Calculated properties

Task: estimate the PW6B95-D3(BJ)//ωB97X-D3(BJ) (ωB97X-V for some structures) result for the gas-phase reaction Ru(cymene) + Si(OH)3(Si(OH)3) → Ru(Si(OH)3)2(cymene) (second reactant: a molecular model of an oxygen vacancy, which is an Si-Si bond; surface modeled: silica; cymene: p-cymene) (remark: not checked against measurements; the new group bends back onto the metal, which a surface may not allow).
Answer: Δ<sub>r</sub>H(298 K) -296.2 kJ/mol

Task: estimate the r2SCAN-D4//ωB97X-D3(BJ) result for the gas-phase protolysis HfI4 + HBr → HfBrI3 + HI (remark: the same calculation in ωB97M-V missed its lab check on transition metals' reaction enthalpies).
Answer: Δ<sub>r</sub>H(298 K) -15.3 kJ/mol

Q: What does r2SCAN-D4//ωB97X-D3(BJ) give for the gas-phase reaction Hf(MeCp)2(CH3)2 + Si(OH)(CH3)(OSiH3)2 → Hf(OSi(CH3)(OSiH3)2)(MeCp)2(CH3) + CH4 (second reactant: a molecular model of a silanol beside a methyl; surface modeled: a low-k organosilicate) (remark: not checked against measurements)?
A: The Δ<sub>r</sub>H(298 K) is -211.8 kJ/mol.

Q: What does PW6B95-D3(BJ)//ωB97X-D3(BJ) give for the gas-phase formation of RhCl2I and SiH2ClI from RhCl3 and SiH2I2 via ligand exchange (remark: not checked against measurements; a ground state's spin is unsure)?
A: The Δ<sub>r</sub>H(298 K) is -78.7 kJ/mol.

Task: estimate the ωB97M-V//ωB97X-D3(BJ) result for SiCl(NH<sub>2</sub>)<sub>3</sub> + NH<sub>3</sub> → Si(NH<sub>2</sub>)<sub>4</sub> + HCl (gas-phase protonolysis).
Answer: Δ<sub>r</sub>H(298 K) 41.0 kJ/mol, reaction Gibbs energy Δ<sub>r</sub>G at 100 °C and 1 bar 50.1 kJ/mol, reaction Gibbs energy Δ<sub>r</sub>G at 200 °C and 1 bar 52.3 kJ/mol, reaction Gibbs energy Δ<sub>r</sub>G at 300 °C and 1 bar 54.3 kJ/mol and reaction Gibbs energy Δ<sub>r</sub>G at 400 °C and 1 bar 56.2 kJ/mol

Task: estimate the r2SCAN-D4//ωB97X-D3(BJ) result for ZrCl<sub>4</sub> + CH<sub>3</sub>CH<sub>2</sub>OH → Zr(CH<sub>3</sub>CH<sub>2</sub>O)Cl<sub>3</sub> + HCl (gas-phase protonolysis) (remark: the same calculation in ωB97M-V missed its lab check on transition metals' reaction enthalpies).
Answer: Δ<sub>r</sub>H(298 K) -7.6 kJ/mol

Q: What does r2SCAN-D4//ωB97X-D3(BJ) give for the insertion InCl<sub>3</sub>(g) + SiHCl(g) → In(SiHCl<sub>2</sub>)Cl<sub>2</sub>(g)?
A: The Δ<sub>r</sub>H(298 K) is -232.9 kJ/mol.

Task: estimate the PW6B95-D3(BJ)//ωB97X-D3(BJ) result for the gas-phase oxidative-addition pathway from CoH(PF<sub>3</sub>)<sub>3</sub> + Si<sub>2</sub>H<sub>6</sub> to CoH(SiH<sub>3</sub>)<sub>2</sub>(PF<sub>3</sub>)<sub>3</sub> (remark: the same calculation in ωB97M-V missed its lab check on transition metals' reaction enthalpies).
Answer: Δ<sub>r</sub>H(298 K) -141.8 kJ/mol

Q: What does ωB97M-V//ωB97X-D3(BJ) give for the bimolecular gas-phase abstraction step CH3 + RuCl4 → CH3Cl + RuCl3 (remark: this method missed its lab check on transition metals' reaction enthalpies; a ground state's spin is unsure)?
A: The Δ<sub>r</sub>H(298 K) is -125.0 kJ/mol, the reaction Gibbs energy Δ<sub>r</sub>G at 100 °C and 1 bar is -136.2 kJ/mol, the reaction Gibbs energy Δ<sub>r</sub>G at 200 °C and 1 bar is -139.1 kJ/mol, the reaction Gibbs energy Δ<sub>r</sub>G at 300 °C and 1 bar is -141.6 kJ/mol and the reaction Gibbs energy Δ<sub>r</sub>G at 400 °C and 1 bar is -144.0 kJ/mol.

Task: estimate the ωB97M-V//ωB97X-D3(BJ) result for B(CH<sub>3</sub>)<sub>3</sub> + CH<sub>3</sub>OH → B(CH<sub>3</sub>)<sub>2</sub>(OCH<sub>3</sub>) + CH<sub>4</sub> (gas-phase protonolysis).
Answer: Δ<sub>r</sub>H(298 K) -143.2 kJ/mol, reaction Gibbs energy Δ<sub>r</sub>G at 100 °C and 1 bar -133.8 kJ/mol, reaction Gibbs energy Δ<sub>r</sub>G at 200 °C and 1 bar -131.5 kJ/mol, reaction Gibbs energy Δ<sub>r</sub>G at 300 °C and 1 bar -129.3 kJ/mol and reaction Gibbs energy Δ<sub>r</sub>G at 400 °C and 1 bar -127.1 kJ/mol

Q: What does CCSD(T)//ωB97X-D3(BJ) give for the insertion TiF<sub>4</sub>(g) + GeH<sub>2</sub>(g) → Ti(GeH<sub>2</sub>F)F<sub>3</sub>(g) (remark: the same calculation in ωB97M-V missed its lab check on transition metals' reaction enthalpies; the bond is only partly broken in the product)?
A: The Δ<sub>r</sub>H(298 K) is -48.7 kJ/mol.

Task: estimate the r2SCAN-D4//ωB97X-D3(BJ) result for the vapor-phase conversion of SiHCl<sub>3</sub> and GeH<sub>4</sub> into SiH<sub>2</sub>Cl<sub>2</sub> and GeH<sub>3</sub>Cl by exchange of ligands (remark: not checked against measurements).
Answer: Δ<sub>r</sub>H(298 K) 31.2 kJ/mol

Q: What does CCSD(T)//ωB97X-D3(BJ) give for the gas-phase formation of WBr3I2 and HBr from WBr4I and HI by protonolysis (remark: the same calculation in ωB97M-V missed its lab check on transition metals' reaction enthalpies; strong spin-orbit coupling is left out)?
A: The Δ<sub>r</sub>H(298 K) is -2.1 kJ/mol.

Task: estimate the PBE0-D3(BJ)//ωB97X-D3(BJ) result for TaI<sub>5</sub> + CH<sub>3</sub>CH<sub>2</sub>OH → Ta(CH<sub>3</sub>CH<sub>2</sub>O)I<sub>4</sub> + HI (gas-phase protonolysis) (remark: the same calculation in ωB97M-V missed its lab check on transition metals' reaction enthalpies).
Answer: Δ<sub>r</sub>H(298 K) -49.6 kJ/mol

Q: What does ωB97M-V//ωB97X-D3(BJ) give for Ta(CH<sub>3</sub>)<sub>3</sub>Cl<sub>2</sub> + HCOOH → Ta(HCOO)(CH<sub>3</sub>)<sub>2</sub>Cl<sub>2</sub> + CH<sub>4</sub> (gas-phase protonolysis) (remark: this method missed its lab check on transition metals' reaction enthalpies)?
A: The Δ<sub>r</sub>H(298 K) is -147.0 kJ/mol, the reaction Gibbs energy Δ<sub>r</sub>G at 100 °C and 1 bar is -137.5 kJ/mol, the reaction Gibbs energy Δ<sub>r</sub>G at 200 °C and 1 bar is -135.1 kJ/mol, the reaction Gibbs energy Δ<sub>r</sub>G at 300 °C and 1 bar is -132.6 kJ/mol and the reaction Gibbs energy Δ<sub>r</sub>G at 400 °C and 1 bar is -130.1 kJ/mol.

Q: What does r2SCAN-D4//ωB97X-D3(BJ) give for the bimolecular gas-phase insertion step SiHCl + TiI4 → Ti(SiHClI)I3 (remark: the same calculation in ωB97M-V missed its lab check on transition metals' reaction enthalpies)?
A: The Δ<sub>r</sub>H(298 K) is -124.1 kJ/mol.

Task: estimate the PW6B95-D3(BJ)//ωB97X-D3(BJ) result for the gas-phase oxidative-addition pathway from Pt(CH<sub>3</sub>)<sub>2</sub>(CO)<sub>2</sub> + HI to PtH(CH<sub>3</sub>)<sub>2</sub>I(CO)<sub>2</sub> (remark: the same calculation in ωB97M-V missed its lab check on transition metals' reaction enthalpies; the path may end in a higher isomer of the product).
Answer: Δ<sub>r</sub>H(298 K) -10.7 kJ/mol

Task: estimate the PW6B95-D3(BJ)//ωB97X-D3(BJ) result for the gas-phase protolysis Si(CH<sub>3</sub>)<sub>3</sub>(N(CH<sub>3</sub>)<sub>2</sub>) + HBr → SiBr(CH<sub>3</sub>)<sub>2</sub>(N(CH<sub>3</sub>)<sub>2</sub>) + CH<sub>4</sub>.
Answer: Δ<sub>r</sub>H(298 K) -124.2 kJ/mol

Task: estimate the ωB97M-V//ωB97X-D3(BJ) result for the gas-phase conversion of InF<sub>3</sub> to In(SiHCl<sub>2</sub>)F<sub>2</sub> via silylation by SiH<sub>2</sub>Cl<sub>2</sub> with release of HF (remark: not checked against measurements).
Answer: Δ<sub>r</sub>H(298 K) -2.3 kJ/mol, reaction Gibbs energy Δ<sub>r</sub>G at 100 °C and 1 bar 1.9 kJ/mol, reaction Gibbs energy Δ<sub>r</sub>G at 200 °C and 1 bar 3.7 kJ/mol, reaction Gibbs energy Δ<sub>r</sub>G at 300 °C and 1 bar 5.5 kJ/mol and reaction Gibbs energy Δ<sub>r</sub>G at 400 °C and 1 bar 7.4 kJ/mol

Task: estimate the CCSD(T)//ωB97X-D3(BJ) result for AlH(CH<sub>3</sub>)<sub>2</sub> + PH<sub>3</sub> → AlH(CH<sub>3</sub>)(PH<sub>2</sub>) + CH<sub>4</sub> (gas-phase protonolysis).
Answer: Δ<sub>r</sub>H(298 K) -50.1 kJ/mol

Q: What does r2SCAN-D4//ωB97X-D3(BJ) give for the gas-phase protolysis NiCp2 + HBr → NiCpBr + CpH (remark: the same calculation in ωB97M-V missed its lab check on transition metals' reaction enthalpies)?
A: The Δ<sub>r</sub>H(298 K) is 0.4 kJ/mol.

Task: estimate the r2SCAN-D4//ωB97X-D3(BJ) result for the gas-phase reaction Ti(N(CH3)2)4 + cyclo[NHSiH2NHSiH2] → Ti(NHSiH2NHSiH2N(CH3)2)(N(CH3)2)3 (second reactant: a molecular model of a silazane ring of two Si; surface modeled: silicon nitride) (remark: not checked against measurements; a structure keeps a stray imaginary mode).
Answer: Δ<sub>r</sub>H(298 K) -116.6 kJ/mol

Q: What does PW6B95-D3(BJ)//ωB97X-D3(BJ) give for the gas-phase oxidative addition Cu(hfac) + SiH2Cl2 → Cu(SiH2Cl)(hfac)Cl (hfac: hexafluoroacetylacetonate) (remark: the same calculation in ωB97M-V missed its lab check on transition metals' reaction enthalpies; a species has a lower, rearranged form; a species is a high-lying triplet, not what would really form)?
A: The Δ<sub>r</sub>H(298 K) is 157.0 kJ/mol.

Task: estimate the CCSD(T)//ωB97X-D3(BJ) result for the vapor-phase conversion of TaH<sub>2</sub>Br<sub>3</sub> and BH<sub>3</sub> into TaH<sub>3</sub>Br<sub>2</sub> and BH<sub>2</sub>Br by exchange of ligands (remark: not checked against measurements).
Answer: Δ<sub>r</sub>H(298 K) 63.5 kJ/mol

Q: What does PW6B95-D3(BJ)//ωB97X-D3(BJ) give for the vapor-phase conversion of MoF<sub>6</sub> and Ga(CH<sub>3</sub>)<sub>3</sub> into Mo(CH<sub>3</sub>)F<sub>5</sub> and Ga(CH<sub>3</sub>)<sub>2</sub>F by exchange of ligands (remark: not checked against measurements)?
A: The Δ<sub>r</sub>H(298 K) is -14.0 kJ/mol.

Q: What does r2SCAN-D4//ωB97X-D3(BJ) give for the gas-phase oxidative-addition pathway from Mo(CH<sub>2</sub>CHCHCH<sub>2</sub>)<sub>2</sub> + CH<sub>4</sub> to MoH(CH<sub>2</sub>CHCHCH<sub>2</sub>)<sub>2</sub>(CH<sub>3</sub>) (remark: the same calculation in ωB97M-V missed its lab check on transition metals' reaction enthalpies)?
A: The Δ<sub>r</sub>H(298 K) is -23.7 kJ/mol.

Q: What does r2SCAN-D4//ωB97X-D3(BJ) give for the gas-phase oxidative addition Rh(EtCp) + PH3 → RhH(EtCp)(PH2) (remark: the same calculation in ωB97M-V missed its lab check on transition metals' reaction enthalpies)?
A: The Δ<sub>r</sub>H(298 K) is -239.2 kJ/mol.

Task: estimate the PBE0-D3(BJ)//ωB97X-D3(BJ) result for the gas-phase reaction MoH2Cp2 + cyclo[CH2SiH2CH2SiH2] → MoH(CH2SiH2CH2SiH3)Cp2 (second reactant: a molecular model of a carbosilane ring of two Si; surface modeled: a low-k organosilicate) (remark: not checked against measurements).
Answer: Δ<sub>r</sub>H(298 K) -18.4 kJ/mol

Task: estimate the r2SCAN-D4//ωB97X-D3(BJ) result for W(CH<sub>3</sub>O)Br<sub>4</sub> + CH<sub>3</sub>OH → W(CH<sub>3</sub>O)<sub>2</sub>Br<sub>3</sub> + HBr (gas-phase protonolysis) (remark: the same calculation in ωB97M-V missed its lab check on transition metals' reaction enthalpies; strong spin-orbit coupling is left out).
Answer: Δ<sub>r</sub>H(298 K) -32.5 kJ/mol

Task: estimate the ωB97M-V//ωB97X-D3(BJ) result for the gas-phase formation of RhHCl2 and SiCl(CH3)3 from RhCl3 and SiH(CH3)3 via ligand exchange (remark: not checked against measurements; a ground state's spin is unsure).
Answer: Δ<sub>r</sub>H(298 K) -139.0 kJ/mol, reaction Gibbs energy Δ<sub>r</sub>G at 100 °C and 1 bar -145.0 kJ/mol, reaction Gibbs energy Δ<sub>r</sub>G at 200 °C and 1 bar -146.8 kJ/mol, reaction Gibbs energy Δ<sub>r</sub>G at 300 °C and 1 bar -148.7 kJ/mol and reaction Gibbs energy Δ<sub>r</sub>G at 400 °C and 1 bar -150.6 kJ/mol

Q: What does ωB97M-V//ωB97X-D3(BJ) give for the gas-phase formation of WBr3Cl2 and HBr from WBr4Cl and HCl by protonolysis (remark: this method missed its lab check on transition metals' reaction enthalpies; strong spin-orbit coupling is left out)?
A: The Δ<sub>r</sub>H(298 K) is 1.1 kJ/mol, the reaction Gibbs energy Δ<sub>r</sub>G at 100 °C and 1 bar is -2.0 kJ/mol, the reaction Gibbs energy Δ<sub>r</sub>G at 200 °C and 1 bar is -3.0 kJ/mol, the reaction Gibbs energy Δ<sub>r</sub>G at 300 °C and 1 bar is -4.0 kJ/mol and the reaction Gibbs energy Δ<sub>r</sub>G at 400 °C and 1 bar is -5.1 kJ/mol.

Task: estimate the ωB97M-V//ωB97X-D3(BJ) result for the gas-phase oxidative addition of HI to Ir(Me-amd)(CO) to give IrH(Me-amd)I(CO) (Me-amd: N,N'-dimethylacetamidinate) (remark: this method missed its lab check on transition metals' reaction enthalpies).
Answer: Δ<sub>r</sub>H(298 K) -247.7 kJ/mol, reaction Gibbs energy Δ<sub>r</sub>G at 100 °C and 1 bar -189.0 kJ/mol, reaction Gibbs energy Δ<sub>r</sub>G at 200 °C and 1 bar -172.9 kJ/mol, reaction Gibbs energy Δ<sub>r</sub>G at 300 °C and 1 bar -156.9 kJ/mol and reaction Gibbs energy Δ<sub>r</sub>G at 400 °C and 1 bar -141.0 kJ/mol